Calculated properties

Compound & Space group & Case & Theory & Calculated direct band gap [eV] \\
\hline
AlB$_{5}$N$_{6}$ & No. 38 & at a pressure of 4.5 GPa & HSE06@PBE & 4.034 \\